Compound & System & Theory & Remark & Result \\
\hline
H$_2$SO$_4$-assisted hydrolysis of the Si–N bond in the silicon nitride cluster model Si(NH$_2$)$_2$F-NHSiH$_3$ in aqueous solution & 3 further explicit waters, etchant at 1 mol/L, its parts already together, associative path & PBE0-D3(BJ)/SMD//B3LYP-D4 & this method missed its lab check & relative Gibbs energy of adduct IM7 at 25 °C (separated reactants = 0) -91.2 kJ mol⁻¹; Gibbs energy of the eighth intermediate relative to the separated reactants (adduct, 25 °C) -98.9 kJ/mol; Gibbs energy of the ninth transition state relative to the separated reactants (Si-N breaks, 25 °C) -78.4 kJ/mol; relative free energy of the product complex (PC) at 25 °C, with the sum of the isolated reactants set to zero -120.7 kJ mol⁻¹ \\
H$_3$PO$_4$-assisted hydrolysis of the Si–N bond in the silicon oxynitride cluster model Si(OSiH$_3$)(NH$_2$)$_2$-NHSiH$_3$ in aqueous solution & 3 further explicit waters, etchant at 1 mol/L, associative path & ωB97M-V/C-PCM//B3LYP-D4 & this method missed its lab check & relative Gibbs energy of adduct IM7 at 25 °C (separated reactants = 0) 13.1 kJ mol⁻¹; Gibbs energy of the eighth transition state relative to the separated reactants (Si-N breaks, 25 °C) 29.2 kJ/mol; relative free energy of the product complex (PC) at 25 °C, with the sum of the isolated reactants set to zero -46.0 kJ mol⁻¹ \\
aqueous Si–N bond hydrolysis in the silicon nitride model cluster SiF$_3$-NHSiH$_3$ with assistance from H$_2$PO$_4$⁻ & 3 further explicit waters, etchant at 1 mol/L, associative path & r2SCAN-D4/SMD//B3LYP-D4 & this method missed its lab check & relative Gibbs energy of adduct IM7 at 25 °C (separated reactants = 0) -36.2 kJ mol⁻¹; Gibbs energy of the eighth transition state relative to the separated reactants (Si-N breaks, 25 °C) -12.0 kJ/mol; relative free energy of the product complex (PC) at 25 °C, with the sum of the isolated reactants set to zero -49.6 kJ mol⁻¹ \\
F⁻-induced Si–N bond scission in Si(NH$_2$)$_2$F-NHSiH$_3$ (a cluster representing silicon nitride) in water & 6 further explicit waters, etchant at 1 mol/L, associative path & PBE0-D3(BJ)/SMD//B3LYP-D4 & this method missed its lab check & relative Gibbs energy of adduct IM7 at 25 °C (separated reactants = 0) 28.2 kJ mol⁻¹; Gibbs energy of the eighth transition state relative to the separated reactants (H transfer, 25 °C) 31.3 kJ/mol; Gibbs energy of the eighth intermediate relative to the separated reactants (adduct, 25 °C) 35.6 kJ/mol; relative free energy of the product complex (PC) at 25 °C, with the sum of the isolated reactants set to zero -20.8 kJ mol⁻¹ \\